First-principles data

HSE06 (partly with r2SCAN force constants) + T-matrix and Boltzmann transport predicts that a S_C center in 4H-SiC (4H polytype, C(h) site, q = +2, no phonon-carrier scattering, defect concentration 1×10²⁰ cm⁻³) (remark: the same calculation in r2SCAN missed its lab check on dopants that give free carriers) has a ⟨τ_ph-def⁻¹⟩ at 2 THz (mass difference only) of 0.037 ns⁻¹, a ⟨τ_ph-def⁻¹⟩ at 3 THz (mass difference only) of 0.20 ns⁻¹, a ⟨τ_ph-def⁻¹⟩ at 4 THz (mass difference only) of 0.72 ns⁻¹, a ⟨τ_ph-def⁻¹⟩ at 6 THz (mass difference only) of 5.3 ns⁻¹, a ⟨τ_ph-def⁻¹⟩ at 8 THz (mass difference only) of 32 ns⁻¹ and a ⟨τ_ph-def⁻¹⟩ at 12 THz (mass difference only) of 18 ns⁻¹.